- ordered In0.75Al0.25As (P-43m, cubic), Au_Al, alloy with ordered site occupancies: HSE06 (remark: a charge may not be stable) lowest value of q among the stable charge states -2 e
- GaAlSb2 (P-4m2, tetragonal), Bi-for-Al substitution, an ordered alloy: DD-RSH-CAM lowest value of q among the stable charge states 0.00 e
- ordered Mg0.75Cd0.25Te (P-43m, cubic), Pt_Mg, alloy with ordered site occupancies: HSE06 (remark: a charge may not be stable) lowest value of q among the stable charge states -2 e